DFT results

Within r2SCAN+rVV10, Hf2Ru (P-3m1) is found to have a formation energy of -0.35 eV per atom.
ZrMo2S8 (C2/m) was studied in r2SCAN+D3(BJ), where its formation energy equals -0.71 eV per atom.